Calculated properties

rhombohedral GeTe by r2SCAN+D4 with the gap of HSE06, with independent particles => imaginary refractive index k of the film at 248 nm 2.50, film n at 248 nm 1.08
CrNi6In in P4/mmm by r2SCAN, with independent particles => imaginary refractive index k of the film at 248 nm 1.88, film n at 248 nm 1.64